Computed values

monoclinic GeMg₂Pt₂Si₃Sr₂ [No. 5]
functional: PBEsol
volume per atom: 19.2 Å3/atom